Calculations on DyNbB4 (space group P6/mmm) with DFT (PBEsol) (remark: 4f levels left out) yield a theoretical energy gap of 0.00 eV.